Computed values

Ag2Ga2Te3Se (C2) | r2SCAN+rVV10 | volume: 28.6 Å³ per atom
Sr$_4$Ru$_2$O$_9$ (P321) | r2SCAN | volume: 14.5 Å³ per atom